Calculated properties

formula, theory, remark, "log10(k∞,max/s⁻¹) at 200 °C", "log10(k∞,max/s⁻¹) at 300 °C", "log10(k∞,max/s⁻¹) at 400 °C"
gas-phase reaction SeCl(OiPr) → SeCl + OiPr, a collision-limit estimate on ωB97M-V//PBE0-D3(BJ), not checked against measurements, -7.2, -2.7, 0.4